Compound & Symmetry & Case & Theory & Remark & Result \\
\hline
CdZn4SSe4 & I-4m2 & - & PET-MAD-S 1.6 (machine-learned potential) & - & atomic volume 23.2 A^3/atom \\
ZnPt$_4$Ca$_2$Si$_3$ & P$\bar{4}$m2, no. 115 & neutral Ca-on-Zn antisite defect, 40 atoms per supercell, pure elements as reference & r²SCAN & - & E$_{form}$ 0.60 eV \\
ThOPo & P4/nmm, no. 129 & ultrathin sheet, 2-layer slab & rVV10 & - & E$_{vac}$ − E$_{VBM}$ 5.11 eV \\
MoTe2 & - & Al substituting for Mo in a sheet, 1 in 12 & GGA-PBEsol & doubtful & substitutional energy 2.43 eV \\
NiGe2 & Fm-3m & neutral Ge-on-Ni antisite, 24-atom cell, Ni-rich & LDA & doubtful: it includes the strain energy of another functional's geometry & E$_{form}$ 1.96 eV \\
VWTa$_2$S$_8$ & Imm2, no. 44 & neutral Ta vacancy, simulation box of 24 atoms & HSE06+D3(BJ) & - & DOS near E$_F$ (about ±0.4 eV) 0.347 states/eV per atom \\
GaZnNO & Pca2$_1$, no. 29 & As atom occupying a N lattice site, 1 out of 8 & r²SCAN & - & substitutional energy 2.38 eV \\
Al3In2P3Sb2 & Imm2 & - & HSE06 & - & calculated bandgap energy 1.46 eV \\
Zn$_5$Se$_2$Te$_3$ (100) surface & Imm2, no. 44 & 8.3-Å-thick slab & GGA-PBEsol & - & calculated direct band gap 1.837 eV \\
TaZrBa$_2$O$_6$ & Fm$\bar{3}$m, no. 225 & - & GGA-PBEsol & - & atomic volume 14.1 A^3/atom \\
Co$_5$Rh$_4$ & I4/mmm, no. 139 & - & GGA-PBEsol & - & shear sound speed (polycrystalline) 3.343 km s⁻¹; θ$_D$ from elastic constants 485.8 K \\
SnPbMgS$_3$ (11$\bar{2}$0) surface & P3m1, no. 156 & 4.0-Å-thick slab & SCAN+rVV10 & - & E$_{vac}$ − E$_{VBM}$ 5.31 eV \\
CoFeSi (10$\bar{1}$0) surface & P$\bar{6}$2m, no. 189 & 20.3-Å-thick slab & r²SCAN & - & net magnetic moment μ 1.11 μB/atom \\
Fe4CoAl & - & (110) film, about 8 Å thick & GGA-PBEsol & - & workfunction 4.89 eV \\
A15 Nb3Al & Pm-3n & Li substituting for Al, 6.25% Li & GGA-PBEsol & - & DOS near E$_F$ (about ±0.4 eV) 1.251 states/eV per atom \\
HgSn$_2$O$_2$Cl$_2$ & C2/m, no. 12 & - & GGA-PBEsol & - & CBM effective mass 0.50 m₀ \\